Computed values

We ran B2GP-PLYP-D3(BJ)//ωB97X-D3(BJ) on the gas-phase dissociative electron attachment e⁻ + ZnCl2(NCMe) → ZnCl2⁻ + MeCN (NCMe: acetonitrile) (remark: not checked against measurements) and found that its E$_{th}$ (thermochemical, 0 K) is -0.43 eV.
We ran optB88-vdW//rev-vdW-DF2 on the reaction RuCp2(g) → Ru(s) + 15/2 C(s) + 5/2 CH4(g) (remark: this method missed its lab check, putting depositions too far uphill) and found that its reaction energy without zero-point or thermal corrections is -4.75 eV, its reaction Gibbs energy at 200 °C with all gaseous species at partial pressures of 1 bar is -5.61 eV, its reaction Gibbs energy at 300 °C with all gaseous species at partial pressures of 1 bar is -5.77 eV and its reaction Gibbs energy at 400 °C with all gaseous species at partial pressures of 1 bar is -5.93 eV.
When *CHCHCHC → *CCHCHC + *H over Ru(10$\bar{1}$1) is calculated with rev-vdW-DF2, the d$_{TS}$(C-H), breaking bond is 1.65 Å, the imaginary frequency of the transition state (magnitude, rigid slab) is 819 cm⁻¹, the q$_{ads}$(TS), net Bader charge is -1.07 e and the ZPVE correction to the forward barrier height is -0.13 eV.
When polar orthorhombic (Pca2_1) Hf$_{0.5}$Zr$_{0.5}$O$_2$, La on 6.25% of cation sites, Si on 3.12% of cation sites, compensating O vacancies on 1.56% of O sites (σ = 0, Zr$_{15}$Hf$_{14}$La$_2$SiO$_{63}$ SQS (one configuration), homogeneous P reversal through P4_2/nmc) is calculated with r2SCAN meta-GGA (remark: not checked against measurements; includes an atom's hop to another site), the ΔE$_{sw}$ (switching barrier) is 34.5 meV per formula unit, the E$_{reversed}$ − E$_{initial}$ (dopants fixed in place) is -9.1 meV per formula unit and the spontaneous polarisation along c, taken as half the switched charge is 44.2 μC cm⁻².
When an O atom (neighbours In at 2.02 Å (which has 5 O), In at 2.19 Å (6 O), In at 2.20 Å (7 O); 2.93 Å from the defect) at an O vacancy (charge +2; the missing O was bonded to 1 In and 3 Zn; nearest metals Zn at 1.8 Å, Zn at 2.4 Å, Zn at 2.5 Å, Zn at 2.9 Å and In at 3.2 Å) in amorphous 5:1:6 indium-gallium-zinc oxide is calculated with r2SCAN meta-GGA (remark: such values missed their lab check; a learned potential made the glass), the oxygen-17 quadrupolar coupling C_Q is 5.67 MHz and the quadrupolar asymmetry is 0.55.
We ran transition-state theory on PBE0-D3(BJ) on the gas-phase reaction Ti(NHEt)(NMe2)3 → Ti(NH2)(NMe2)3 + C2H4 (remark: not checked against measurements) and found that its log10 of the high-pressure-limit unimolecular rate constant k∞ in s⁻¹ at 200 °C is -16.4, its log10 of the high-pressure-limit unimolecular rate constant k∞ in s⁻¹ at 300 °C is -11.2 and its log10 of the high-pressure-limit unimolecular rate constant k∞ in s⁻¹ at 400 °C is -7.6.
When rutile-type TiO$_2$ with 1 substitutional Pb on the Ti sublattice and 1 vacancy on the O sublattice per 16-formula-unit cell (most stable of the configurations tested, unstressed, monoclinic Cm, axes as in ideal rutile with a ≤ b) is calculated with DFT (PBEsol) (remark: not checked against measurements; the rutile cell is partly reconstructed; the rutile cell can't hold a distortion that may lower it; the cell is polar, so this may be a frozen ferroelectric's response; undoped rutile TiO2 comes out much too soft; includes local shifts around the defects), the ionic contribution to the polarization based on formal charges is 11.9 μC cm⁻².
We ran r2SCAN+rVV10//rev-vdW-DF2 on CH$_3$OH* → CH$_3$* + OH* on Al/Sc-terminated Al$_3$Sc(111) (remark: not checked against measurements) and found that its Δ$_r$E for separately adsorbed species is -1.64 eV.
When bulk SnO$_2$ (P42/mnm) in which Nb substitutes for 4.17 mol% of the Sn (dopant density 1.1×10²¹ cm⁻³) (neutral dopants in a periodic supercell, undoped r2SCAN lattice parameters, without SOC) is calculated with TASK on r2SCAN geometries (remark: not checked against measurements; dopant states pin the Fermi level, so the carrier count is an estimate), the host-core-aligned shift of the valence band maximum (VBM) with doping is -0.007 eV, the retained spectral weight at the valence band maximum (VBM) is 100 %, the atom-projected weight of Nb at the valence band edge E$_V$ is 0.0 %, the minority-spin VBM minus majority-spin VBM is -0.007 eV, the energy shift of the bottom of the conduction band on doping, with the cores of the host atoms lined up is 0.145 eV and the spectral weight retained by the conduction band edge is 91 %.
When CaCuIn$_2$ [Cmcm] (r²SCAN meta-GGA geometry, axes labelled b, c, a from longest to shortest) is calculated with LAK, the ballistic-limit conductance per cross-sectional area, current crossing the (001) plane is 0.347 ×10¹⁵ S/m², the ballistic-limit conductance per cross-sectional area, current crossing the (100) plane is 0.423 ×10¹⁵ S/m², the ballistic-limit conductance per cross-sectional area, current crossing the (010) plane is 0.329 ×10¹⁵ S/m², the ballistic-limit conductance per cross-sectional area, current crossing the (110) plane is 0.424 ×10¹⁵ S/m², the ballistic-limit conductance per cross-sectional area, current crossing the (101) plane is 0.412 ×10¹⁵ S/m² and the ballistic-limit conductance per cross-sectional area, current crossing the (011) plane is 0.360 ×10¹⁵ S/m².
When an isolated system of one neutral titanium atom and one neutral technetium atom (lowest-energy electronic solution found, vs. two non-interacting atoms) is calculated with scalar-relativistic ωB97M-V (remark: not checked against measurements), the interaction energy at a separation of 0.6 Å is 912.3 eV, the interaction energy at a separation of 0.7 Å is 524.5 eV, the interaction energy at a separation of 0.8 Å is 295.3 eV, the interaction energy at a separation of 0.9 Å is 168.8 eV, the interaction energy at a separation of 1 Å is 97.76 eV and the interaction energy at a separation of 1.1 Å is 56.25 eV.
When the reaction O-H* + SiMe3(OMe) → O-SiMe3* + MeOH (SiMe3(OMe) = methoxytrimethylsilane) on amorphous Al$_2$O$_3$ surface with an OH density of 7.2 nm⁻² (at a gas pressure of 10 Pa, in a 1.11 nm² simulation cell) is calculated with transition-state theory on r2SCAN+rVV10 (remark: this method missed its lab check on sticking probabilities; crowded by its periodic images; one patch of a glass that a learned potential made; the slab has a lower form), the log10 of the net rate per site in s⁻¹ at 150 °C, for this reaction in the absence of competing ones is -4.9, the log10 of the net rate per site in s⁻¹ at 250 °C, for this reaction in the absence of competing ones is -4.4, the log10 of the net rate per site in s⁻¹ at 350 °C, for this reaction in the absence of competing ones is -4.0 and the log10 of the net rate per site in s⁻¹ at 450 °C, for this reaction in the absence of competing ones is -3.7.
We ran HSE06 (partly with r2SCAN force constants) + T-matrix and Boltzmann transport on Se$_\text{O}$ in GaInO$_4$Zn [R3m] (ordered configuration, O site (1 Ga, 3 Zn neighbors), charge state q = 0, n$_{def}$ = 1 × 10²⁰ cm⁻³) (remark: the same calculation in r2SCAN missed its lab check; the real, disordered material conducts heat much less well) and found that its mode-averaged phonon-defect scattering rate at ν = 0.5 THz is 0.013 ns⁻¹, its mode-averaged phonon-defect scattering rate at ν = 1 THz is 0.29 ns⁻¹, its mode-averaged phonon-defect scattering rate at ν = 1.5 THz is 3.1 ns⁻¹, its mode-averaged phonon-defect scattering rate at ν = 2 THz is 60 ns⁻¹, its mode-averaged phonon-defect scattering rate at ν = 3 THz is 63 ns⁻¹ and its mode-averaged phonon-defect scattering rate at ν = 4 THz is 74 ns⁻¹.
When solid Rh(hfac)(C2H4)2 (molecular crystal, space group Pnma, Z = 4) is calculated with r2SCAN+rVV10//rev-vdW-DF2 (remark: the same calculation in rev-vdW-DF2 missed its lab check on differences between like compounds), the static-lattice sublimation energy is 108.2 kJ/mol and the heat of sublimation at 298 K is 102.7 kJ/mol.
We ran r2SCAN + a Boltzmann size-effect model on rocksalt NTi ((111)-oriented single crystal, current in the (111) plane at 90° to [10$\bar{1}$], completely diffuse boundary scattering at the surfaces) (remark: not checked against measurements; its bulk resistivity comes from a calculation that missed its lab check) and found that its electrical resistivity at T = 295 K for a square cross-section interconnect line with 5 nm width is 28.7 μΩ·cm, its electrical resistivity at T = 295 K for a square cross-section interconnect line with 10 nm width is 22.1 μΩ·cm and its electrical resistivity at T = 295 K for a square cross-section interconnect line with 20 nm width is 19.1 μΩ·cm.
When an O vacancy in amorphous In-Zn oxide (In:Zn = 1:1) (162-atom sample no. 1) is calculated with HSE06 (relaxed in HSE06) (remark: a learned potential made the glass; not checked against measurements; the RPA puts such levels lower in energy; corrected for the glass's own relaxation), the thermodynamic (+2/0) level measured downwards from the conduction band minimum, with the site optimized separately for each charge state is -0.29 eV.